First-principles data

According to PBEsol on r2SCAN+rVV10 geometries, perovskite CaTiO3 with 1 Zn for Ca in 8 formula units (stress-free, space group Pm, pseudocubic axes a ≤ b ≤ c) (remark: not checked against measurements) has an average BEC of Ca along a of 2.42 e, a site-averaged b-axis Born effective charge of calcium of 2.43 e, an avg. Ca Born effective charge (BEC, cc component) of 2.52 e, an average BEC of Zn along a of 2.40 e, a site-averaged b-axis Born effective charge of zinc of 2.29 e and an avg. Zn Born effective charge (BEC, cc component) of 2.05 e.